Within CCSD(T)//PBE0-D3(BJ), the gas-phase reaction Cr(CO)3 → Cr(CO)2 + CO (remark: a ground state's spin is unsure; the program warned about an electronic state) is found to have a BDE at 298 K of 124.7 kJ/mol.